Computed values

formula	system	method	remark	result
porous OSG (SiCOH) network of composition Si$_{27}$C$_{18}$O$_{45}$H$_{54}$ with three Si atoms for every two methyl groups	reaction Si-O + HF → Si-F + H-O of one molecule with one Si-O bond, attack at the Si of one SiO3C1 unit, 1.64 Å bond picked for low saddle-point energy, leaving O shared by 2 Si with a bridging angle of 128°	transition-state theory on r2SCAN+rVV10	not checked against measurements; the glass is a bond-switching model; may be several orders of magnitude too high; no tunnelling or back reaction	decadic logarithm of the rate coefficient in s⁻¹ for a molecule in the site neighbouring the bond at 25 °C -3.7; log10 of the rate in s⁻¹, normalized per bond, at the equilibrium gas loading for 1 bar and 25 °C -5.0
gas-phase reaction HMe-amd → CH3NCCH2 + CH3NH2	HMe-amd: N,N'-dimethylacetamidine	transition-state theory on PBE0-D3(BJ) with Lindemann falloff	the same calculation in ωB97M-V missed its lab check on main-group rates	common logarithm of the gas-phase rate coefficient in s⁻¹ at 300 °C, N$_2$ pressure 100 Pa -15.2
the gas-phase reaction Al(N(CH3)2)(C2H5)2 → AlH(C2H5)2 + CH3NCH2	-	transition-state theory on PBE0-D3(BJ) with Lindemann falloff	the same calculation in ωB97M-V missed its lab check on main-group rates; the saddle lies below the separated products	common logarithm of the gas-phase rate coefficient in s⁻¹ at 300 °C, N$_2$ pressure 100 Pa -1.5
out-diffusion of hydrogen at the (111) face of copper	the most weakly bound atom of an adsorbed layer of 9.9 H atoms/nm² (5 per cell), with the others left on the surface, from its most stable site up to 2.15 Å deep to that on the surface, no tunneling	BEEF-vdW + harmonic transition-state theory on rescaled rev-vdW-DF2 geometries and vibrations	not checked against measurements; the saddle leads to a state with another adatom moved	decimal logarithm of the rate constant k in reciprocal seconds at 200 °C 10.3; decimal logarithm of the rate constant k in reciprocal seconds at 300 °C 10.8; decimal logarithm of the rate constant k in reciprocal seconds at 400 °C 11.1
inward diffusion of F at the Al(111) surface	2.0 F atoms/nm², from its most stable site on the surface to that up to 2.15 Å deep	RPBE + harmonic transition-state theory on rescaled rev-vdW-DF2 geometries and vibrations	not checked against measurements; has an imaginary mode, so a lower structure may lie near	decimal logarithm of the rate constant k in reciprocal seconds at 200 °C -10.3; decimal logarithm of the rate constant k in reciprocal seconds at 300 °C -6.4; decimal logarithm of the rate constant k in reciprocal seconds at 400 °C -3.7
out-diffusion of boron at the (111) face of platinum	2.1 B/nm², subsurface (≤ 2.15 Å deep) → surface, most stable site of each	r2SCAN+rVV10 + harmonic transition-state theory on rescaled rev-vdW-DF2 geometries and vibrations	not checked against measurements	decimal logarithm of the rate constant k in reciprocal seconds at 200 °C 8.5; decimal logarithm of the rate constant k in reciprocal seconds at 300 °C 9.3; decimal logarithm of the rate constant k in reciprocal seconds at 400 °C 9.8
outward diffusion of H at the Al-terminated RuAl(100) surface	1.4 H atoms/nm², from its most stable site up to 2.15 Å deep to that on the surface, no tunneling	RPBE + harmonic transition-state theory on rescaled rev-vdW-DF2 geometries and vibrations	not checked against measurements; has an imaginary mode, so a lower structure may lie near	decimal logarithm of the rate constant k in reciprocal seconds at 200 °C 4.9; decimal logarithm of the rate constant k in reciprocal seconds at 300 °C 6.0; decimal logarithm of the rate constant k in reciprocal seconds at 400 °C 6.7
gas-phase reaction AlHCl2 → AlCl + HCl	-	transition-state theory on PBE0-D3(BJ) with Lindemann falloff	the same calculation in ωB97M-V missed its lab check on main-group rates	common logarithm of the gas-phase rate coefficient in s⁻¹ at 300 °C, N$_2$ pressure 100 Pa -12.7
amorphous SiBCN with 8% H (modelled as Si28B24N54C8H10)	reaction B-C + H2O → B-OH + H-C of one molecule with one B-C bond, at one 1.59 Å bond picked for a low transition state, with the attacked B bonded to 2 N and 1 C, and the leaving C to 3 B and 1 Si at angles of 99°, 116° and 126° to the bond	transition-state theory on r2SCAN+rVV10	not checked against measurements; the glass is a bond-switching model; this glass's gap and easiest reactions may be those of defects; may be several orders of magnitude too high; no tunnelling or back reaction	decadic logarithm of the rate coefficient in s⁻¹ for a molecule in the site neighbouring the bond at 25 °C -1.4; log10 of the rate in s⁻¹, normalized per bond, at the equilibrium gas loading for 1 bar and 25 °C -1.4
amorphous Si4O5N2	reaction Si-O + H2O → Si-OH + H-O of one molecule with one Si-O bond, at one 1.64 Å bond picked for a low transition state, with the attacked Si bonded to 3 O and 1 N, and the leaving O to 2 Si at an angle of 94° to the bond	transition-state theory on r2SCAN+rVV10	not checked against measurements; a learned potential made the glass; may be several orders of magnitude too high; no tunnelling or back reaction	decadic logarithm of the rate coefficient in s⁻¹ for a molecule in the site neighbouring the bond at 25 °C 0.2; log10 of the rate in s⁻¹, normalized per bond, at the equilibrium gas loading for 1 bar and 25 °C 0.2
Na$_2$Si$_2$O$_5$ glass	reaction Si-O + H2O → Si-OH + H-O of one molecule with one Si-O bond, single typical site, bond length 1.63 Å, target Si coordination: 4 O, leaving O coordination: 2 Si and 1 Na, angles to the bond at O: 117°, 122°	transition-state theory on r2SCAN+rVV10	not checked against measurements; a learned potential made the glass; other bonds change too; the search is unsure in glasses with a metal; the highest of 2 saddles; includes the molecule's move from another atom, where it may react more easily; rough, as the saddle's unstable mode wasn't resolved; a higher saddle may lie on the way; no tunnelling or back reaction	decadic logarithm of the rate coefficient in s⁻¹ for a molecule in the site neighbouring the bond at 400 °C -3.6; decadic logarithm of the rate coefficient in s⁻¹ for a molecule in the site neighbouring the bond at 900 °C 3.2
inward diffusion of P at the Al-terminated γ-TiAl(110) surface	indices of the four-atom cell, 1.5 P atoms/nm², from its most stable site on the surface to that up to 2.15 Å deep	RPBE + harmonic transition-state theory on rescaled rev-vdW-DF2 geometries and vibrations	not checked against measurements; the saddle leads to a state with a displaced host atom	decimal logarithm of the rate constant k in reciprocal seconds at 200 °C -9.7; decimal logarithm of the rate constant k in reciprocal seconds at 300 °C -5.8; decimal logarithm of the rate constant k in reciprocal seconds at 400 °C -3.2
migration of the N atom from a deeper site toward the Si-terminated (021) surface of ZrSi$_2$	axes c < a < b, 1.6 N atoms/nm², from its most stable site up to 2.58 Å deep to that on the surface	r2SCAN+rVV10 + harmonic transition-state theory on rescaled rev-vdW-DF2 geometries and vibrations	not checked against measurements; a host atom moved far off its site	decimal logarithm of the rate constant k in reciprocal seconds at 200 °C 8.5; decimal logarithm of the rate constant k in reciprocal seconds at 300 °C 9.3; decimal logarithm of the rate constant k in reciprocal seconds at 400 °C 9.8
near-surface diffusion of C deeper into Al/Ni-terminated NiAl(110)	1.4 × 10¹⁴ C atoms/cm², from the preferred adsorption site to the preferred site up to 2.15 Å below the surface	r2SCAN+rVV10 + harmonic transition-state theory on rescaled rev-vdW-DF2 geometries and vibrations	not checked against measurements	decimal logarithm of the rate constant k in reciprocal seconds at 200 °C 1.6; decimal logarithm of the rate constant k in reciprocal seconds at 300 °C 3.6; decimal logarithm of the rate constant k in reciprocal seconds at 400 °C 5.0
the gas-phase reaction SiH3Cl → SiHCl + H2	-	transition-state theory on r2SCAN-D4//PBE0-D3(BJ) with Lindemann falloff	the same calculation in ωB97M-V missed its lab check on main-group rates	common logarithm of the gas-phase rate coefficient in s⁻¹ at 300 °C, N$_2$ pressure 100 Pa -9.8
the gas-phase reaction HiPr-amd → CH3CH(CH3)NHC(CH3)NH + CH3CHCH2	HiPr-amd: N,N'-diisopropylacetamidine	transition-state theory on PBE0-D3(BJ) with Lindemann falloff	the same calculation in ωB97M-V missed its lab check on main-group rates	common logarithm of the gas-phase rate coefficient in s⁻¹ at 300 °C, N$_2$ pressure 100 Pa -10.5